DFT results

When tetragonal ScRh2Pt (P4/mmm) is calculated with HSE06, the Debye temperature derived from elastic moduli is 408.3 K.
We ran GFN1-xTB (tight binding) on tetragonal LiAg3I4 (I-42m) and found that its Debye temperature derived from elastic moduli is 141.0 K.
When orthorhombic Ni3PtAl4 (Pmmm) is calculated with PBEsol, the Debye temperature derived from elastic moduli is 419.4 K.
We ran PBEsol on Mg3CdZn2Se6 (P3m1) and found that its Debye temperature derived from elastic moduli is 228.9 K.